DFT results

When the reaction Zn (adatom) + Al (top layer) → Zn (top layer) + Al (adatom) (incorporation of an adatom) on AlAs(110) (clean surface) (1.36 nm² cell) is calculated with RPBE//r2SCAN+rVV10 (remark: not checked against measurements), the incorporation energy (negative = favorable) is 0.22 eV.

We ran RPBE//r2SCAN+rVV10 on the reaction Al (adatom) + In (top layer) → Al (top layer) + In (adatom) (incorporation of an adatom) on clean InAs(110) (1.57 nm² cell) (remark: not checked against measurements) and found that its ΔE_inc (negative if favourable) is -1.00 eV.

When the reaction Bi (adatom) + P (top layer) → Bi (top layer) + P (adatom) (incorporation of an adatom) on clean (110) face of GaP (1.25 nm² cell) is calculated with HSE06-D3(BJ)//r2SCAN+rVV10 (remark: not checked against measurements), the ΔE_inc (negative if favourable) is 0.91 eV.